Simulation summary

InB2P3 in R3 by HSE06@PBE -> calculated minimum direct energy gap 1.409 eV
PbSSeSn, 2D sheet by DFT-LDA (remark: doubtful) -> conduction band minimum below the vacuum level 3.68 eV